DFT results

We ran SCAN on Hf<sub>3</sub>ZrO<sub>8</sub> (P1, #1) and found that its electron band mass is 1.94 m_e.
When α-quartz silicon(IV) oxide (at 4.5 gigapascals) is calculated with GGA-PBE, the electron band mass is 0.48 m_e. Measurements on SiO2 (amorphous) find an electron mass of 0.5 m_e (film, tunnelling effective mass, thermally grown thin oxide, Fowler-Nordheim tunnelling).
When Li<sub>2</sub>BiNbO<sub>6</sub> (R3, #146) is calculated with DFT-LDA, the electron band mass is 0.76 m_e.
We ran GGA-PBE on W<sub>2</sub>MoO<sub>9</sub> (Cmmm, #65) (remark: doubtful: the gap is so narrow that the bands may be inverted) and found that its electron band mass is 0.24 m_e.